DFT results

Within r2SCAN+D3(BJ)-ATM, the (110) surface of Pd5Sn2 in Ibam (11.5 Å film) is found to have a density of electronic states g(E) within roughly 0.2 eV on either side of the Fermi level of 0.430 states/eV per atom.
triclinic Ba$_{4}$Au$_{3}$ in P$\bar{1}$ was studied in optPBE-vdW, where its density of electronic states g(E) within roughly 0.2 eV on either side of the Fermi level equals 0.667 states/eV per atom.
Within HISS, an orthorhombic LaPdIn$_{4}$(110) slab in Cmcm (13.2 Å film) is found to have a density of electronic states g(E) within roughly 0.2 eV on either side of the Fermi level of 0.340 states/eV per atom.
a monoclinic Au$_{3}$Ag$_{7}$(100) slab in C2/m (14.4 Å film) was studied in HSE06, where its density of electronic states g(E) within roughly 0.2 eV on either side of the Fermi level equals 0.264 states/eV per atom.
an orthorhombic YScPd(001) slab in Pnma (4.2 Å film) was studied in HSE06, where its density of electronic states g(E) within roughly 0.2 eV on either side of the Fermi level equals 0.471 states/eV per atom.
a cubic TaRuCoZn(110) slab in F$\bar{4}$3m (16.9 Å film) was studied in HSE06, where its density of electronic states g(E) within roughly 0.2 eV on either side of the Fermi level equals 0.284 states/eV per atom.
tetragonal CoCu$_{2}$Al$_{2}$ in I4mm was studied in PBEsol, where its density of electronic states g(E) within roughly 0.2 eV on either side of the Fermi level equals 0.436 states/eV per atom, its spin polarisation near the Fermi level equals 10.88 % and its largest atomic spin magnetic moment equals 0.382 μB.
a tetragonal CaRhSb$_{2}$(100) slab in P4/nmm (10.8 Å film) was studied in HSE12 (remark: doubtful), where its density of electronic states g(E) within roughly 0.2 eV on either side of the Fermi level equals 0.240 states/eV per atom.